Simulation summary

As1 Mn3 Ni3 P2 (P6̄, hexagonal) by PET-OMat-S (machine-learned potential) -> E_f -0.48 eV per atom
Nb1 S2 Te2 W1 (P6̄m2, hexagonal), [112̄0], [0001] shear strain component = +2.25% by DFT-LDA -> N(E) within ~0.2 eV of EF 0.763 states/eV per atom
Bi4 Cu3 Mg3 (P4̄3m, cubic) by PET-OMAD-S (machine-learned potential) -> Hill shear modulus 3.58 GPa, polycrystalline Young's modulus (Hill) 10.48 GPa, stiffness matrix element C11 49.17 GPa, stiffness matrix element C12 44.96 GPa, stiffness matrix element C44 5.12 GPa
O4 Sn3 Zn1, two-dimensional crystal by r2SCAN meta-GGA -> electron effective mass 0.84 m_0
Fe1 Mn1 Ni1 (Cm, monoclinic), [010] axis strained uniaxially by +1.5% by DFT (PBE) -> N(E) within ~0.4 eV of EF 1.354 states/eV per atom, maximum local spin moment 1.980 Bohr magnetons, energy relative to the unstrained structure 2.331 meV per atom, longitudinal stress in uniaxial tension (+) or compression (−) 4.482 GPa
Ge2 Ni1 Pt1 (Pmc2₁, orthorhombic) by WC -> N(E) within ~0.2 eV of EF 0.284 states/eV per atom
dhcp aluminum, [11̄00], [112̄0] shear strain component = +1.5% by DFT (PBE) -> lowest ω_opt(Γ) (< 0 if imaginary) 79.59 1/cm
breithauptite (NiSb) (P63/mmc), +2% uniaxial strain along [0001], other dimensions held by DFT-LDA -> lowest ω_opt(Γ) (< 0 if imaginary) 133.7 1/cm
carbon (R3̄, rhombohedral) by non-SCC DFTB (tight binding) -> computed E_gap 6.50 eV; vs experiment: C (diamond, Fd-3m): band gap 5.5 eV (bulk)
Al1 As3 Mn2 (P6̄m2, hexagonal), 9 GPa by DFT (PBE) -> N(E) within ~0.2 eV of EF 0.640 states/eV per atom, maximum local spin moment 0.000 Bohr magnetons
Ag1 Sb3 (Pm3̄m, cubic) by PET-OMat-S (machine-learned potential) -> stiffness matrix element C11 62.41 GPa, stiffness matrix element C12 57.98 GPa, stiffness matrix element C44 -2.08 GPa
C1 Cu3 Hg1 (Pm3̄m, cubic), +2.4% equibiaxial strain in (001), other strain components zero by MACE-MPA-0 (machine-learned potential) -> lowest ω_opt(Γ) (< 0 if imaginary) 75.16 1/cm
Ga4 Ru3 (C2/m, monoclinic), (100) plane strained biaxially by +0.5% by DFT (PBEsol) -> unit-cell parameter a 11.56 angstrom, b-axis lattice constant 4.088 angstrom, lattice parameter c 5.123 angstrom, D_calc 8.517 g cm⁻³, mean nearest-neighbor separation 2.512 angstrom, distance from gallium to the closest atom in its first coordination shell 2.525 angstrom
Bi1 Sb1 Te3, two-dimensional crystal, -0.5% in-plane biaxial strain by PBE0@PBE (remark: doubtful: the step to a band edge, which was taken from another method's bands, may not hold here) -> computed E_gap 1.75 eV
Co1 Ni2 Pt1 Si4 (Pm, monoclinic), (001) plane strained biaxially by -1.2% by r2SCAN meta-GGA -> N(E) within ~0.2 eV of EF 0.259 states/eV per atom, energy relative to the unstrained structure 4.065 meV per atom, direction-averaged in-plane stress σip (positive for tension) -4.353 GPa
BST50 (Amm2, orthorhombic), (010) plane strained biaxially by -0.5% by rigid-ion Morse (force field) (remark: doubtful) -> energy relative to the unstrained structure 0.678 meV per atom, direction-averaged in-plane stress σip (positive for tension) -1.773 GPa
Bh CoPt (P-6m2), at 8 GPa by DFT (PBEsol) -> magnetic moment per atom 1.09 μB per atom; vs experiment: CoPt (tetragonal, P4/mmm) at ambient pressure: saturation moment per atom 1.18 μB
Br1 Cs1 H1 Tl1 (P4mm, tetragonal) by PET-MAD-S 1.6 (machine-learned potential) -> lowest ω_opt(Γ) (< 0 if imaginary) -25.62 1/cm
Pb2 S1 Te1 (R3̄m, rhombohedral) by DFT-LDA -> computed E_gap 0.29 eV
LiNbO3 (C2/m), +1.6% uniaxial strain along [100], other dimensions held by DFT (PBE) -> mh* (harmonic average over directions) 1.560 m_0
Ag1 I1 O4 (I4̄2m, tetragonal), (001) plane strained biaxially by +1.6% by PBE+D3 -> energy relative to the unstrained structure 2.203 meV per atom, direction-averaged in-plane stress σip (positive for tension) 1.282 GPa
Se1 Te3 W2 (P3m1, trigonal), (0001) plane strained biaxially by -2.4% by HSE06@PBE -> computed smallest valence-to-conduction band gap at the same k-point 1.561 eV
gold monobromide (Fm3̄m, cubic) by revPBE+D3(BJ) -> N(E) within ~0.2 eV of EF 0.404 states/eV per atom, Fermi velocity averaged over the Fermi surface 4.694 10⁵ m/s
bismuth oxyselenide (I4/mmm, tetragonal) by HSEsol -> computed smallest valence-to-conduction band gap at the same k-point 2.174 eV